Relaxed structures from a DFT study of Mo on Ta's site at the 1/2⟨111⟩ edge dislocation in Ta (Im-3m)

They can include metastable forms and reference structures, such as a clean host or a free molecule. Learned potentials proposed many of the starting structures, and made any amorphous part.

The defect in the dipole's cell (MoTa413), relaxed in PBEsol with the first 232 atoms held:
414
Lattice="32.7401 0 0 0.522 27.8847 -2.6796 0 0 8.0389" pbc="T T T"
Ta 25.494 17.116 -1.394
Ta 26.711 21.93 -1.378
Ta 26.803 26.438 -1.357
Ta 23.833 26.528 -1.364
Ta 3.021 26.77 -1.357
Ta 28.187 17.083 -1.33
Ta 30.885 17.22 -1.304
Ta 0.838 17.426 -1.303
Ta 29.965 21.97 -1.281
Ta 33.022 22.151 -1.322
Ta 29.767 26.477 -1.339
Ta 32.755 26.607 -1.344
Ta 24.707 19.549 -0.19
Ta 6.184 5.792 -0.051
Ta 9.29 5.956 -0.074
Ta 5.526 10.532 -0.064
Ta 27.271 0.84 -0.009
Ta 24.329 0.877 -0.025
Ta 30.217 0.892 0.003
Ta 0.45 1.016 0.001
Ta 21.366 0.99 -0.026
Ta 3.452 1.175 -0.011
Ta 24.4 5.441 -0.013
Ta 27.278 5.415 -0.011
Ta 30.16 5.448 -0.01
Ta 0.31 5.53 -0.017
Ta 21.514 5.519 -0.007
Ta 3.221 5.647 -0.031
Ta 18.609 5.633 0.006
Ta 15.654 5.775 0.022
Ta 24.496 10.09 -0.008
Ta 27.282 10.057 -0.012
Ta 30.071 10.093 -0.016
Ta 21.73 10.191 0.004
Ta 32.836 10.195 -0.029
Ta 2.827 10.346 -0.049
Ta 18.999 10.337 0.022
Ta 27.287 14.749 -0.013
Ta 24.538 14.805 -0.042
Ta 30.036 14.803 0.017
Ta 32.749 14.962 0.012
Ta 27.296 19.495 -0.019
Ta 25.784 24.198 -0.024
Ta 28.8 24.193 -0.001
Ta 31.823 24.31 0.005
Ta 2.1 24.481 -0.013
Ta 12.561 5.95 0.053
Ta 32.509 19.768 0.077
Ta 29.882 19.544 0.167
Ta 7.46 8.271 1.176
Ta 10.058 8.4 1.231
Ta 26.304 3.124 1.326
Ta 29.222 3.143 1.336
Ta 23.382 3.18 1.318
Ta 32.152 3.226 1.341
Ta 20.44 3.291 1.316
Ta 2.375 3.358 1.334
Ta 17.459 3.445 1.331
Ta 5.379 3.523 1.317
Ta 14.437 3.62 1.349
Ta 8.407 3.675 1.308
Ta 11.422 3.705 1.332
Ta 26.337 7.727 1.329
Ta 29.168 7.74 1.324
Ta 23.509 7.775 1.338
Ta 31.992 7.807 1.313
Ta 2.052 7.918 1.29
Ta 4.8 8.064 1.252
Ta 26.363 12.407 1.323
Ta 29.122 12.422 1.332
Ta 23.611 12.481 1.321
Ta 31.87 12.525 1.331
Ta 1.853 12.686 1.319
Ta 26.391 17.084 1.301
Ta 24.613 21.978 1.26
Ta 27.791 26.436 1.332
Ta 24.826 26.488 1.315
Ta 30.761 26.514 1.341
Ta 1.018 26.662 1.331
Ta 20.7 7.869 1.353
Ta 17.931 8 1.388
Ta 15.235 8.176 1.435
Ta 29.084 17.113 1.366
Ta 31.781 17.29 1.379
Ta 1.737 17.488 1.371
Ta 27.856 21.93 1.352
Ta 31.011 22.037 1.38
Ta 1.268 22.199 1.351
Ta 12.629 8.385 1.503
Ta 25.575 19.501 2.494
Ta 4.202 5.692 2.644
Ta 7.202 5.856 2.614
Ta 10.363 5.958 2.646
Ta 1.011 10.242 2.645
Ta 3.728 10.404 2.624
Ta 6.424 10.602 2.617
Ta 25.45 14.774 2.645
Ta 23.775 24.265 2.647
Ta 28.251 0.848 2.677
Ta 22.357 0.944 2.652
Ta 25.311 0.855 2.658
Ta 31.204 0.927 2.684
Ta 1.449 1.067 2.677
Ta 4.454 1.229 2.664
Ta 25.359 5.426 2.667
Ta 28.238 5.42 2.67
Ta 22.477 5.488 2.669
Ta 31.122 5.47 2.668
Ta 1.277 5.566 2.659
Ta 19.581 5.592 2.681
Ta 16.645 5.724 2.694
Ta 13.601 5.907 2.734
Ta 25.423 10.071 2.669
Ta 28.213 10.061 2.667
Ta 30.996 10.12 2.661
Ta 22.649 10.151 2.679
Ta 19.905 10.285 2.695
Ta 28.207 14.755 2.678
Ta 30.944 14.846 2.698
Ta 0.909 15.026 2.688
Ta 0.666 19.828 2.743
Ta 26.79 24.183 2.664
Ta 29.805 24.215 2.688
Ta 32.833 24.369 2.678
Ta 28.145 19.488 2.77
Ta 30.743 19.623 2.818
Ta 8.321 8.349 3.827
Ta 5.696 8.124 3.917
Ta 25.653 21.937 3.944
Ta 27.276 3.122 4.009
Ta 21.424 3.248 3.995
Ta 24.357 3.154 4
Ta 30.196 3.165 4.017
Ta 0.395 3.265 4.02
Ta 3.371 3.411 4.008
Ta 18.457 3.39 4.005
Ta 6.389 3.582 3.99
Ta 15.448 3.561 4.022
Ta 9.412 3.696 3.997
Ta 12.428 3.689 4.02
Ta 27.281 7.724 4.008
Ta 0.189 7.84 3.988
Ta 21.633 7.833 4.026
Ta 24.45 7.754 4.015
Ta 30.111 7.757 4.001
Ta 2.975 7.963 3.957
Ta 10.906 8.393 4.021
Ta 24.526 12.447 4
Ta 27.283 12.402 4.006
Ta 30.04 12.447 4.013
Ta 21.789 12.573 4.006
Ta 32.78 12.575 4.008
Ta 2.755 12.745 3.994
Ta 27.288 17.072 4.005
Ta 24.593 17.164 3.961
Ta 32.027 22.1 4.046
Ta 28.777 26.449 4.018
Ta 25.816 26.456 3.996
Ta 22.84 26.574 3.997
Ta 31.755 26.557 4.019
Ta 2.019 26.716 4.007
Ta 18.849 7.953 4.055
Ta 16.126 8.109 4.093
Ta 29.986 17.161 4.052
Ta 32.679 17.36 4.059
Ta 28.924 21.933 4.071
Ta 13.497 8.335 4.184
Ta 26.445 19.487 5.234
Ta 26.291 0.843 5.343
Ta 23.344 0.906 5.332
Ta 20.37 1.039 5.337
Ta 26.318 5.417 5.347
Ta 29.198 5.43 5.35
Ta 23.439 5.462 5.347
Ta 32.085 5.498 5.346
Ta 2.246 5.605 5.333
Ta 5.189 5.74 5.317
Ta 8.249 5.922 5.276
Ta 26.352 10.06 5.348
Ta 29.143 10.073 5.346
Ta 31.918 10.155 5.336
Ta 1.921 10.292 5.318
Ta 4.627 10.466 5.299
Ta 23.631 14.848 5.316
Ta 26.367 14.756 5.335
Ta 24.78 24.224 5.327
Ta 29.233 0.866 5.36
Ta 32.195 0.968 5.363
Ta 2.45 1.121 5.352
Ta 20.549 5.554 5.356
Ta 17.63 5.677 5.368
Ta 14.644 5.837 5.394
Ta 11.507 5.959 5.377
Ta 23.571 10.117 5.355
Ta 20.815 10.236 5.369
Ta 29.124 14.773 5.369
Ta 31.848 14.901 5.376
Ta 1.809 15.088 5.364
Ta 27.793 24.181 5.35
Ta 30.811 24.254 5.37
Ta 1.099 24.425 5.352
Ta 29.014 19.499 5.517
Ta 31.619 19.701 5.46
Ta 9.189 8.391 6.52
Ta 3.892 8.011 6.624
Ta 6.586 8.191 6.572
Ta 25.331 3.135 6.682
Ta 28.249 3.129 6.692
Ta 22.405 3.211 6.675
Ta 31.172 3.193 6.699
Ta 1.382 3.31 6.697
Ta 19.451 3.338 6.679
Ta 4.373 3.466 6.682
Ta 16.456 3.501 6.696
Ta 7.401 3.637 6.664
Ta 10.419 3.708 6.684
Ta 13.432 3.663 6.708
Ta 25.393 7.737 6.691
Ta 28.225 7.728 6.686
Ta 22.569 7.802 6.701
Ta 31.052 7.78 6.677
Ta 1.123 7.877 6.66
Ta 19.771 7.909 6.722
Ta 25.444 12.422 6.681
Ta 28.203 12.407 6.689
Ta 22.698 12.524 6.682
Ta 30.956 12.482 6.692
Ta 0.948 12.629 6.683
Ta 3.656 12.804 6.67
Ta 17.023 8.051 6.76
Ta 14.357 8.252 6.83
Ta 11.758 8.401 6.805
Ta 22.8 17.295 -1.402
Ta 20.107 17.491 -1.394
Ta 17.391 17.653 -1.378
Ta 11.873 17.868 -1.372
Ta 23.568 22.047 -1.4
Ta 20.578 22.208 -1.374
Ta 17.66 22.331 -1.363
Ta 11.907 22.425 -1.374
Ta 9.022 22.452 -1.354
Ta 20.839 26.682 -1.353
Ta 6.018 26.92 -1.368
Ta 8.979 27.021 -1.366
Ta 3.547 17.599 -1.322
Ta 6.294 17.739 -1.339
Ta 9.074 17.82 -1.349
Ta 14.649 17.753 -1.348
Ta 3.226 22.285 -1.337
Ta 6.13 22.389 -1.349
Ta 14.784 22.438 -1.341
Ta 17.842 26.847 -1.34
Ta 11.92 27.038 -1.347
Ta 14.865 26.975 -1.336
Ta 8.22 10.732 -0.057
Ta 22.078 19.776 -0.099
Ta 19.355 19.933 -0.064
Ta 13.739 20.133 -0.065
Ta 18.372 1.148 -0.014
Ta 6.456 1.333 -0.024
Ta 15.37 1.31 -0.001
Ta 9.435 1.438 -0.023
Ta 12.394 1.428 -0.001
Ta 16.3 10.521 0.037
Ta 13.612 10.723 0.035
Ta 10.917 10.818 -0.008
Ta 21.825 14.965 -0.038
Ta 2.711 15.147 0.001
Ta 19.126 15.145 -0.024
Ta 5.427 15.318 -0.012
Ta 16.415 15.315 -0.01
Ta 8.169 15.444 -0.018
Ta 13.678 15.444 -0.002
Ta 10.926 15.499 -0.013
Ta 2.493 19.927 0.038
Ta 5.283 20.05 0.01
Ta 8.102 20.131 -0.004
Ta 16.566 20.052 -0.039
Ta 10.919 20.164 0.02
Ta 22.763 24.322 -0.026
Ta 19.753 24.495 -0.008
Ta 5.077 24.623 -0.025
Ta 16.784 24.638 0.003
Ta 8.017 24.722 -0.024
Ta 13.849 24.73 -0.002
Ta 10.94 24.752 -0.018
Ta 20.883 12.627 1.331
Ta 18.177 12.799 1.345
Ta 4.557 12.867 1.307
Ta 7.263 13.046 1.298
Ta 10.001 13.135 1.316
Ta 23.695 17.225 1.28
Ta 21.004 17.43 1.282
Ta 18.297 17.603 1.299
Ta 15.556 17.737 1.317
Ta 7.216 17.772 1.338
Ta 9.997 17.829 1.328
Ta 12.785 17.826 1.326
Ta 21.562 22.16 1.302
Ta 4.196 22.323 1.337
Ta 18.622 22.293 1.314
Ta 7.094 22.418 1.329
Ta 15.728 22.397 1.327
Ta 9.975 22.468 1.325
Ta 12.85 22.451 1.328
Ta 21.839 26.625 1.322
Ta 4.024 26.823 1.319
Ta 18.837 26.789 1.335
Ta 15.853 26.94 1.347
Ta 7.009 26.961 1.311
Ta 9.96 27.039 1.316
Ta 12.899 27.028 1.338
Ta 15.478 12.984 1.359
Ta 12.756 13.119 1.351
Ta 4.458 17.65 1.351
Ta 9.122 10.778 2.63
Ta 22.726 14.902 2.638
Ta 22.969 19.709 2.559
Ta 20.271 19.885 2.606
Ta 17.502 20.015 2.643
Ta 14.707 20.111 2.627
Ta 19.371 1.093 2.662
Ta 16.37 1.257 2.674
Ta 7.451 1.375 2.654
Ta 13.384 1.397 2.68
Ta 10.421 1.451 2.664
Ta 17.198 10.457 2.713
Ta 14.509 10.662 2.716
Ta 11.815 10.805 2.696
Ta 20.025 15.089 2.65
Ta 3.614 15.206 2.677
Ta 17.319 15.26 2.666
Ta 6.336 15.366 2.664
Ta 14.592 15.418 2.678
Ta 9.085 15.469 2.664
Ta 11.845 15.485 2.67
Ta 3.417 19.972 2.706
Ta 6.218 20.083 2.688
Ta 9.049 20.149 2.681
Ta 11.89 20.16 2.712
Ta 20.75 24.439 2.665
Ta 3.097 24.532 2.662
Ta 17.767 24.593 2.682
Ta 6.058 24.664 2.654
Ta 8.989 24.746 2.659
Ta 14.821 24.693 2.682
Ta 11.91 24.759 2.667
Ta 19.078 12.741 4.021
Ta 5.456 12.93 3.983
Ta 16.378 12.923 4.034
Ta 8.17 13.087 3.979
Ta 10.921 13.144 4.008
Ta 13.667 13.088 4.037
Ta 21.902 17.364 3.958
Ta 2.64 17.546 4.045
Ta 19.202 17.552 3.972
Ta 5.372 17.696 4.026
Ta 16.466 17.699 3.991
Ta 8.136 17.799 4.017
Ta 10.913 17.816 3.997
Ta 13.695 17.838 4.025
Ta 22.555 22.109 3.973
Ta 2.25 22.243 4.027
Ta 19.595 22.25 3.989
Ta 5.161 22.36 4.014
Ta 8.05 22.44 4.009
Ta 13.791 22.402 4.031
Ta 16.683 22.362 4.003
Ta 10.917 22.488 3.996
Ta 19.838 26.735 4.011
Ta 5.021 26.875 3.994
Ta 16.843 26.894 4.023
Ta 7.993 26.999 3.992
Ta 10.94 27.043 4.004
Ta 13.881 27.003 4.021
Ta 23.844 19.631 5.202
Ta 17.372 1.202 5.349
Ta 5.457 1.284 5.339
Ta 8.445 1.412 5.334
Ta 7.321 10.672 5.3
Ta 10.02 10.808 5.326
Ta 20.926 15.027 5.326
Ta 18.223 15.206 5.339
Ta 7.253 15.411 5.343
Ta 10.006 15.484 5.348
Ta 21.179 19.834 5.273
Ta 18.421 19.977 5.311
Mo 12.815 20.149 5.344
Ta 15.587 20.083 5.329
Ta 21.754 24.383 5.338
Ta 4.091 24.58 5.338
Ta 7.042 24.695 5.336
Ta 9.966 24.757 5.345
Ta 11.408 1.448 5.354
Ta 14.377 1.356 5.36
Ta 18.097 10.394 5.388
Ta 15.404 10.591 5.398
Ta 12.712 10.773 5.39
Ta 4.519 15.263 5.352
Ta 15.506 15.363 5.351
Ta 12.763 15.477 5.354
Ta 1.576 19.88 5.411
Ta 4.349 20.013 5.376
Ta 7.171 20.111 5.36
Ta 10.035 20.158 5.354
Ta 18.756 24.545 5.356
Ta 12.879 24.74 5.352
Ta 15.8 24.672 5.357
Ta 19.98 12.682 6.695
Ta 17.279 12.858 6.709
Ta 6.359 12.993 6.659
Ta 14.574 13.042 6.719
Ta 9.084 13.118 6.665
Ta 11.84 13.139 6.7

The defect in the perfect supercell (MoTa215), relaxed in PBEsol with the first 40 atoms held:
216
Lattice="22.7373 0 0 11.3687 20.8855 4.0194 0 0 8.0389" pbc="T T T"
Ta 14.211 0 0
Ta 15.158 0 2.68
Ta 15.158 9.283 2.68
Ta 9.474 13.924 2.68
Ta 12.316 13.924 2.68
Ta 15.158 13.924 2.68
Ta 18 13.924 2.68
Ta 14.211 2.321 4.019
Ta 14.211 6.962 4.019
Ta 14.211 11.603 4.019
Ta 22.737 16.244 4.019
Ta 25.58 16.244 4.019
Ta 28.422 16.244 4.019
Ta 13.263 0 5.359
Ta 13.263 9.283 5.359
Ta 10.421 13.924 5.359
Ta 13.263 13.924 5.359
Ta 16.106 13.924 5.359
Ta 18.948 13.924 5.359
Ta 24.632 18.565 5.359
Ta 27.474 18.565 5.359
Ta 12.316 11.603 6.699
Ta 15.158 11.603 6.699
Ta 20.843 16.244 6.699
Ta 23.685 16.244 6.699
Ta 26.527 16.244 6.699
Ta 29.369 16.244 6.699
Ta 14.211 9.283 8.039
Ta 11.369 13.924 8.039
Ta 14.211 13.924 8.039
Ta 17.053 13.924 8.039
Ta 25.58 18.565 8.039
Ta 13.263 11.603 9.379
Ta 16.106 11.603 9.379
Ta 21.79 16.244 9.379
Ta 24.632 16.244 9.379
Ta 27.474 16.244 9.379
Ta 30.316 16.244 9.379
Ta 23.685 18.565 10.719
Ta 26.527 18.565 10.719
Ta 0.003 0.003 0.001
Ta 8.523 0.002 0
Ta 17.054 0.001 0
Ta 19.898 0.002 0
Ta 7.579 2.322 1.336
Ta 10.419 2.321 1.339
Ta 13.263 2.322 1.339
Ta 16.107 2.321 1.34
Ta 18.953 2.324 1.34
Ta 21.8 2.325 1.339
Ta 1.911 2.364 1.318
Ta 4.75 6.976 1.349
Ta 13.264 6.961 1.339
Ta 16.107 6.962 1.341
Ta 18.952 6.959 1.34
Ta 21.799 6.957 1.338
Ta 4.75 2.305 1.351
Ta 3.772 4.641 2.635
Ta 0.951 0.013 2.675
Ta 3.786 0.004 2.682
Ta 6.631 0.001 2.681
Ta 9.474 0 2.68
Ta 12.316 0.001 2.679
Ta 18.002 0.002 2.679
Ta 20.845 0.001 2.678
Ta 6.623 4.641 2.671
Ta 9.47 4.641 2.675
Ta 12.314 4.641 2.679
Ta 15.158 4.642 2.679
Ta 18.004 4.642 2.681
Ta 20.847 4.641 2.679
Ta 23.676 4.64 2.708
Ta 6.63 9.282 2.68
Ta 9.474 9.283 2.68
Ta 12.316 9.282 2.68
Ta 18.002 9.281 2.679
Ta 20.845 9.281 2.677
Ta 23.689 9.269 2.675
Ta 26.525 9.278 2.681
Ta 20.842 13.924 2.679
Ta 23.685 13.922 2.679
Ta 26.526 13.921 2.679
Ta 29.368 13.923 2.68
Ta 2.841 2.331 4.019
Ta 5.681 2.322 4.021
Ta 8.521 2.322 4.018
Ta 11.366 2.321 4.019
Ta 17.056 2.322 4.02
Ta 19.9 2.322 4.02
Ta 22.74 2.322 4.018
Ta 5.681 6.96 4.019
Ta 8.521 6.96 4.018
Ta 11.366 6.961 4.019
Ta 17.056 6.961 4.019
Ta 19.9 6.961 4.021
Ta 22.74 6.96 4.017
Ta 25.579 6.951 4.019
Ta 8.524 11.602 4.02
Ta 11.368 11.602 4.02
Ta 17.054 11.603 4.019
Ta 19.897 11.601 4.019
Ta 22.738 11.602 4.017
Ta 25.58 11.598 4.019
Ta 28.422 11.602 4.021
Ta 11.369 16.246 4.018
Ta 14.21 16.247 4.019
Ta 17.052 16.246 4.02
Ta 19.895 16.245 4.019
Ta 31.264 16.245 4.02
Ta 4.745 4.642 5.329
Ta 1.897 0.004 5.357
Ta 4.732 0.013 5.363
Ta 7.576 0.001 5.361
Ta 10.42 0.001 5.359
Ta 16.106 0.001 5.359
Ta 18.948 0 5.358
Ta 21.791 0 5.358
Ta 7.574 4.641 5.359
Ta 10.417 4.641 5.357
Ta 13.263 4.641 5.359
Ta 16.107 4.642 5.359
Ta 18.951 4.641 5.364
Ta 21.798 4.642 5.367
Ta 24.649 4.641 5.403
Ta 7.576 9.281 5.36
Ta 10.419 9.281 5.36
Ta 16.106 9.282 5.359
Ta 18.948 9.283 5.358
Ta 21.79 9.281 5.358
Ta 24.635 9.278 5.356
Ta 27.47 9.27 5.362
Ta 7.579 13.924 5.359
Ta 21.791 13.923 5.358
Ta 24.633 13.921 5.359
Ta 27.474 13.922 5.359
Ta 10.422 18.567 5.358
Ta 13.264 18.572 5.359
Ta 16.105 18.57 5.36
Ta 18.948 18.564 5.36
Ta 21.79 18.565 5.359
Ta 30.317 18.567 5.359
Ta 6.621 2.325 6.7
Ta 9.469 2.323 6.699
Ta 12.314 2.321 6.698
Ta 15.158 2.322 6.699
Ta 18.002 2.321 6.7
Ta 20.842 2.323 6.702
Ta 23.671 2.306 6.689
Ta 3.772 2.364 6.72
Ta 3.772 6.918 6.72
Ta 6.621 6.957 6.699
Ta 9.469 6.958 6.699
Ta 12.314 6.962 6.698
Ta 15.158 6.961 6.7
Ta 18.002 6.962 6.7
Ta 20.842 6.96 6.702
Ta 23.672 6.977 6.687
Ta 6.63 11.601 6.7
Ta 9.473 11.601 6.699
Ta 18 11.603 6.699
Ta 20.842 11.604 6.697
Ta 23.685 11.598 6.698
Ta 26.526 11.596 6.699
Ta 9.474 16.244 6.699
Ta 12.316 16.246 6.698
Ta 15.157 16.247 6.699
Ta 18 16.245 6.7
Ta 2.841 0.013 8.039
Ta 5.681 0.002 8.037
Ta 11.368 0.001 8.038
Mo 2.841 4.64 8.038
Ta 5.633 4.64 8.035
Ta 8.511 4.641 8.037
Ta 11.365 4.641 8.038
Ta 14.211 4.641 8.038
Ta 17.056 4.642 8.039
Ta 19.909 4.642 8.04
Ta 22.788 4.641 8.042
Ta 5.682 9.28 8.037
Ta 8.524 9.28 8.039
Ta 11.367 9.281 8.039
Ta 17.054 9.282 8.04
Ta 19.898 9.281 8.038
Ta 22.741 9.28 8.04
Ta 25.58 9.27 8.038
Ta 8.526 13.923 8.039
Ta 19.895 13.923 8.039
Ta 22.739 13.922 8.038
Ta 25.58 13.921 8.039
Ta 28.421 13.922 8.04
Ta 11.368 18.566 8.036
Ta 14.21 18.57 8.038
Ta 17.052 18.566 8.041
Ta 19.893 18.567 8.039
Ta 22.736 18.565 8.039
Ta 28.422 18.566 8.039
Ta 31.266 18.566 8.038
Ta 24.649 6.919 9.357
Ta 7.579 6.96 9.375
Ta 10.419 6.961 9.377
Ta 7.58 11.604 9.379
Ta 10.421 11.603 9.379
Ta 18.949 11.602 9.379
Ta 21.792 11.601 9.377
Ta 24.633 11.596 9.379
Ta 27.474 11.598 9.379
Ta 10.422 16.245 9.378
Ta 13.264 16.247 9.379
Ta 16.105 16.246 9.379
Ta 18.948 16.244 9.379
Ta 12.316 18.57 10.717
Ta 15.157 18.572 10.718
Ta 17.998 18.567 10.72
Ta 20.841 18.566 10.718
Ta 29.369 18.565 10.719
Ta 32.21 18.564 10.718
